Simulation summary

PdHf₂ in I4/mmm / r2SCAN / bare conduction-electron plasma energy Ep 4.75 eV / smallest principal Drude plasma energy ħω_p 4.59 eV / lowest bulk plasmon energy 13.34 eV / plasmonic quality factor −ε1/ε2 at 633 nm 0.13 / solar absorptivity of the opaque material 42 % / VLT (10 nm film) 20 %
K8SrTe6 in I-42m / r2SCAN+rVV10 / Re εr at 633 nm wavelength 3.3 / absorptive part ε2 of the complex permittivity for 633 nm light 0.08